Calculated properties

Formula & Space group & Functional & Result \\
\hline
Nd5As4O12Cl3 & P2/c & r²SCAN & conduction-band effective mass at 10° from the a axis 1.1 m_0; electron effective mass along a direction 10° from the reciprocal axis c* 5.0 m_0; electron mass parallel to the b-axis 6.9 m_0 \\
Al2WO6 & P42/mnm & r²SCAN & conduction-band effective mass parallel to the ab plane 1.8 m_0; electron effective mass along the c axis 0.56 m_0 \\
Li2TlPuO6 & R3 & r²SCAN & conduction-band effective mass parallel to the ab plane 1.3 m_0; electron effective mass along the c axis 0.94 m_0 \\
orthorhombic Cs2CrI2Cl2 & No. 64 & r2SCAN+U+rVV10 & electron effective mass along the c axis 2.8 m_0; a-axis electron effective mass 3.1 m_0; electron mass parallel to the b-axis 5.0 m_0 \\